We ran rev-vdW-DF2 on KTl2AuO2 (Pnnm) and found that its ΔH_f is -0.75 eV atom⁻¹.
When BC8N (P3m1) is calculated with r²SCAN+rVV10, the ΔH_f is -0.28 eV atom⁻¹.
We ran DFT-HSE06 on Li2FeGaO4 (I-42m) and found that its ΔH_f is -1.98 eV atom⁻¹.
We ran DFT-r2SCAN on TaIrP (Pnma) and found that its mass per unit volume is 15.59 g/cm^3, its ΔE vs. competing phases is 189 meV atom⁻¹, its cohesive energy E_c is 6.86 eV atom⁻¹ and its DOS at E_F is 0.69 per eV per atom.
We ran r²SCAN+rVV10 on CsCl-type MnRh and found that its mass per unit volume is 9.60 g/cm^3, its cohesive energy E_c is 5.06 eV atom⁻¹ and its DOS at E_F is 0.74 per eV per atom.
When Rb3As7 (P21) is calculated with r²SCAN+rVV10, the mass per unit volume is 3.91 g/cm^3 and the cohesive energy E_c is 2.82 eV atom⁻¹.
When UBeAl (C2/m) is calculated with DFT-r2SCAN, the site magnetic moment (max.) is 1.53 μ_B, the saturation magnetization is 0.00 T, the magnitude of the spin polarization at the Fermi level is 0.0 % and the ferromagnetic stabilization energy relative to the lowest competing magnetic order is -11 meV per magnetic atom.
When uranic oxide (Cmcm) is calculated with DFT-r2SCAN, the net magnetization is 0.00 μ_B/atom.
When Li2CrN2 (P42/nmc) is calculated with DFT-r2SCAN (remark: the magnetic order is undecided), the net magnetization is 0.40 μ_B/atom.
When HfTiMo (Imma) is calculated with DFT-PBE, the compression modulus is 147 GPa.
When RbPt2S3 (R-3m) is calculated with r²SCAN+rVV10, the mass per unit volume is 6.66 g/cm^3, the ΔE vs. competing phases is -49 meV atom⁻¹ and the cohesive energy E_c is 4.51 eV atom⁻¹.
When Be2Cr3F13 (R-3m) is calculated with r²SCAN+U, the mass per unit volume is 2.03 g/cm^3 and the ΔE vs. competing phases is 29 meV atom⁻¹.
We ran DFT-r2SCAN on LaFeSbO6 (P1) and found that its volume per atom is 13.2 A^3/atom.
We ran DFT-PBE on Ni10Cu3Al7 (R-3m) and found that its mass per unit volume is 6.77 g/cm^3, its ΔE vs. competing phases is 13 meV atom⁻¹, its cohesive energy E_c is 4.60 eV atom⁻¹ and its DOS at E_F is 0.54 per eV per atom.
When full-Heusler YPd2Bi (compare: mixture) is calculated with LDA against the same mixture, the LDA decomposition energy (compound minus competing-phase mixture) is 96 meV atom⁻¹.
When (NS2Cl2)2(S2O6) (P-1) is calculated with r²SCAN+D4, the calculated smallest direct gap is 1.62 eV.